DFT results

When HgCdO2 (C2/m) (carriers: both) is calculated with HSE06 with spin-orbit coupling where it matters, over all directions, the CBM effective mass is 0.37 mₑ.

We ran HSE06 with spin-orbit coupling where it matters, over all directions on barium zinc tungsten oxide (Ba2ZnWO6) (Fm-3m, #225) and found that its CBM effective mass is 1.59 mₑ.

We ran DFT-r2SCAN on BaSeO3 (P21/m, #11) and found that its CBM effective mass is 1.49 mₑ.

We ran HSE06 with spin-orbit coupling where it matters, over all directions on Ca3MoN4 (Pmn21) and found that its CBM effective mass is 1.42 mₑ.

When lead tin oxide (Pb6SnO8) (F-43m, #216) is calculated with HSE06 with spin-orbit coupling where it matters, over all directions, the CBM effective mass is 0.85 mₑ.

When ordered Ge0.5Si0.5S2 (P21/c, #14) is calculated with r²SCAN, without spin-orbit coupling, over all directions, the CBM effective mass is 0.64 mₑ.

When barium neodymium zinc oxide (BaNd2ZnO5) (I4/mcm, #140) is calculated with HSE06 with spin-orbit coupling where it matters, over all directions (remark: without spin-orbit coupling), the CBM effective mass is 0.75 mₑ.

We ran r²SCAN, without spin-orbit coupling, over all directions on Ca12Bi7Ge12SbO48 (R-3) and found that its CBM effective mass is 1.29 mₑ.